First-principles data

## CHNH2 adsorbed on N/Ti-terminated TiN(100)
RPBE//rev-vdW-DF2 results
remark: the same calculation in rev-vdW-DF2 missed its lab check
formation energy E_f with respect to gaseous CH4, NH3 and H2: 2.72 eV

## adsorbed CH2CH2CHC on Ir(211)
rev-vdW-DF2 results
remark: this method missed its lab check
E_f (vs. CH4(g), H2(g)): 2.63 eV

## SiH2OC(CH3)(CHC(CH3)(O)) adsorbed on the Cu(111) surface
rev-vdW-DF2 results
remark: this method missed its lab check
E_f (vs. CH4(g), H2O(g), SiH4(g), H2(g)): 4.10 eV

## cyclo[CH2CH2CH2CH2CH2CH] on Si-terminated tetragonal WSi2(112)
RPBE//rev-vdW-DF2 results
remark: the same calculation in rev-vdW-DF2 missed its lab check
E_f (vs. CH4(g), H2(g)): 4.87 eV

## adsorbed CHCCHCCH on Mo(321)
optB88-vdW//rev-vdW-DF2 results
remark: the same calculation in rev-vdW-DF2 missed its lab check
E_f (vs. CH4(g), H2(g)): 3.90 eV

## Rh(CH2CHCH2)2 adsorbed on Rh(111)
optB88-vdW//rev-vdW-DF2 results
remark: the same calculation in rev-vdW-DF2 missed its lab check
formation energy relative to Rh(s), CH4(g) and H2(g): 4.87 eV

## adsorbed CH3CO on Ru(10-11)
RPBE//rev-vdW-DF2 results
remark: the same calculation in rev-vdW-DF2 missed its lab check
formation energy E_f with respect to gaseous CH4, H2O and H2: 2.01 eV

## cyclo[CH(SiI)CHCHCHCH] ring adsorbed on the Si-terminated TiSi2(111) surface (C54 structure)
RPBE//rev-vdW-DF2 results
remark: the same calculation in rev-vdW-DF2 missed its lab check; some starts fell apart, so it may be short-lived
E_f (vs. HI(g), SiH4(g), CH4(g), H2(g)): 6.18 eV

## F on O's site in amorphous In-Ga-Zn oxide (In:Ga:Zn = 1:2:1), at an O site originally bonded to Ga at 1.88 Å, Ga at 1.93 Å, Ga at 1.98 Å, Fermi level at the conduction band minimum, against ½F2 and ½O2
DFT-HSE06 results
remark: a learned potential made the glass; not checked against measurements; one site in one model; includes a lasting rearrangement of the glass
formation energy in charge state -1: 1.20 eV

## interstitial fluorine in amorphous indium zinc oxide (In:Zn = 1:2), at a site where it rests at charge -1 as a fluoride ion, with F bonded to Zn at 2.08 Å, Zn at 2.26 Å, Zn at 2.29 Å, Zn at 2.31 Å, Fermi level at the conduction band minimum, against ½F2
DD-PBE0 results
remark: a learned potential made the glass; not checked against measurements; one site in one model
formation energy in charge state -1: -3.00 eV

## CH3N(CH)NH2 adsorbed on Ni(111)
rev-vdW-DF2 results
remark: this method missed its lab check
formation energy E_f with respect to gaseous CH4, NH3 and H2: 2.83 eV

## N on O's site in amorphous In-Ga-Zn oxide (In:Ga:Zn = 2:1:1), at an O site originally bonded to Ga at 1.87 Å, In at 2.05 Å, In at 2.14 Å, Fermi level at the conduction band minimum, against ½N2 and ½O2
DD-PBE0 results
remark: a learned potential made the glass; not checked against measurements, and a related check on crystals missed; one site in one model
formation energy in charge state +1: 6.28 eV
formation energy in charge state -1: 3.87 eV

## Ni(CH3NC(CH3)NCH2)(Me-amd) adsorbed on Al/Ni-terminated NiAl(110), Me-amd: N,N'-dimethylacetamidinate
r²SCAN+rVV10//rev-vdW-DF2 results
remark: the same calculation in rev-vdW-DF2 missed its lab check
energy of formation from Ni(s), CH4(g), NH3(g) and H2(g): 8.76 eV

## substitutional N at the O site in a-InGaZnO with In:Ga:Zn = 3:2:1, at an O site originally bonded to Ga at 1.88 Å, Ga at 1.89 Å, In at 2.25 Å, In at 2.29 Å, Fermi level at the conduction band minimum, against ½N2 and ½O2
DD-PBE0 results
remark: a learned potential made the glass; not checked against measurements, and a related check on crystals missed; one site in one model
formation energy in charge state +1: 5.94 eV
formation energy in charge state -1: 3.53 eV

## CH3CCH2 adsorbate on the aluminum-terminated (001) face of θ-CuAl2
r²SCAN+rVV10//rev-vdW-DF2 results
remark: the same calculation in rev-vdW-DF2 missed its lab check
E_f (vs. CH4(g), H2(g)): 2.23 eV

## SiH3SiH2/CoSi(100) adsorption system (Co/Si-terminated, precovered with 12.8 Si atoms nm⁻²), 1.17 nm² cell
optB88-vdW//rev-vdW-DF2 results
remark: the same calculation in rev-vdW-DF2 missed its lab check on clean surfaces
E_f (vs. SiH4(g), H2(g)): -0.64 eV
change in E_ads with respect to the pristine surface (positive = less strongly bound): 1.48 eV

## adsorbed Ta(NH2)Cl on ε-TaN(10-11) (N termination)
optB88-vdW//rev-vdW-DF2 results
remark: the same calculation in rev-vdW-DF2 missed its lab check
energy of formation from Ta(s), HCl(g), NH3(g) and H2(g): -3.44 eV

## water molecule taken up intact or as two OH groups by an amorphous oxide of indium, gallium and zinc in the atomic ratio 10:1:1, at a site beside a void where it rests at charge 0 as two hydroxyls, with O bonded to Zn at 2.11 Å, In at 2.16 Å, In at 2.26 Å, and O bonded to Zn at 2.10 Å, In at 2.14 Å, In at 2.39 Å, Fermi level at the conduction band minimum, against water vapour
DFT-r2SCAN results
remark: a learned potential made the glass; not checked against measurements, and a related check on crystals missed; without dispersion; one site in one model
formation energy in charge state 0: -1.32 eV

## O at an interstitial site in a-InGaZnO4, at a site where it rests at charge 0 as a peroxide ion, with O bonded to In at 2.22 Å, and O bonded to Ga at 1.92 Å, Ga at 2.08 Å, In at 2.39 Å, Fermi level at the conduction band minimum, against ½O2
DFT-r2SCAN results
remark: a learned potential made the glass; not checked against measurements, and a related check on crystals missed; one site in one model; includes a lasting rearrangement of the glass
formation energy in charge state -2: -0.96 eV

## oxygen vacancy (V_O) close to the interface between amorphous HfO2 and amorphous InGaZn4O7, 4.3 Å into the amorphous HfO2 from interface 1, at a site bonded to 3 Hf, Fermi level at the VBM of amorphous InGaZn4O7, against O2 molecules
HISS results
remark: one site in one model; not converged with the cell's size; a lower structure may be missing; not checked against measurements
defect formation energy in charge state +2: -3.22 eV

## Mo(NH3) adsorbed on Mo/N-terminated β-Mo2N(001)
optB88-vdW//rev-vdW-DF2 results
remark: the same calculation in rev-vdW-DF2 missed its lab check
formation energy from bulk Mo and gaseous NH3: 0.57 eV

## oxygen vacancy (V_O) close to the interface between amorphous HfO2 and amorphous InGaZnO4, 4.1 Å into the amorphous InGaZnO4 from interface 2, at a site bonded to 1 Ga + 3 In, Fermi level at the VBM of amorphous InGaZnO4, against O2 molecules
HISS results
remark: one site in one model; the defect moves or rebonds away from this site; a nearby site is lower; a lower state of another sort isn't counted; a lower structure may be missing; not checked against measurements
defect formation energy in charge state +2: -3.26 eV

## SiH3SiHSiH3/CoSi2(111) (Si termination, CH2CHCH2 precoverage 6.3 nm⁻²), 1.12 nm² cell
r²SCAN+rVV10//rev-vdW-DF2 results
remark: the same calculation in rev-vdW-DF2 missed its lab check on clean surfaces; the surface itself rearranges; an adsorbed state may be short-lived; the search may have missed a lower arrangement of the layer
E_f (vs. SiH4(g), H2(g)): 1.11 eV

## F on O's site in amorphous Ga-Zn oxide (Ga:Zn = 1:1), at an O site originally bonded to Ga at 1.79 Å, Zn at 1.90 Å, Zn at 1.95 Å, Fermi level at the conduction band minimum, against ½F2 and ½O2
DFT-r2SCAN results
remark: a learned potential made the glass; not checked against measurements; one site in one model; in a larger cell the conduction band may take its electrons; includes a lasting rearrangement of the glass
formation energy in charge state -1: 0.65 eV